Simulation summary

Compound & System & Method & Remark & E_CBM - E(−2/0) [eV] & E(−2/0) - E_VBM [eV] \\
\hline
O interstitial in amorphous InGaZnO₄ (cooling rate 270 K/ps) & at a site where it rests at charge 0 as a peroxide ion, with O bonded to Zn at 2.02 Å, Ga at 2.06 Å, and O bonded to Ga at 1.98 Å, Zn at 2.03 Å & HISS & a learned potential made the glass; not checked against measurements, and a related check on crystals missed; one site in one model; includes a lasting rearrangement of the glass & 1.65 & 1.88 \\